DFT (PBEsol) predicts that cubic RuSrO₃ (Pm3̄m, no. 221) (remark: not the ground state; doubtful) has a net spin moment of 0.31 μB per atom. Experimentally, RuSrO3 (GdFeO3-type orthorhombic perovskite, Pnma) has a saturation moment per atom of 0.32 μB (approximate).

DFT (PBE) gives Ga₂Co₆Lu₃ (Im3̄m, no. 229) a net spin moment of 0.42 μB per atom.

DFT (PBE) predicts that MgCoO2 (Pmn21) has a net spin moment of 0.75 μB per atom.

DFT (r2SCAN) predicts that MnSe (P63/mmc) (remark: not the ground state; doubtful: it relaxed to a cell whose proportions differ from the given one's by over 8%) has a net spin moment of 2.50 μB per atom.